Computed values

Calculations on Nb5 cluster adsorbed on clean RuAl(110) (best structure from the search, no reaction with the substrate) with PBEsol (remark: the same calculation in r2SCAN+rVV10 missed its lab check) yield a cluster binding energy per atom vs. separated adatoms on the surface (positive = bound) of 0.00 eV, an energy to remove one atom from the cluster as an isolated adatom of 0.28 eV, an energy per metal atom referenced to the bulk phase of the metal of 0.45 eV and a reaction energy for dissociation into adsorbed fragments of 3 and 2 atoms of 0.92 eV.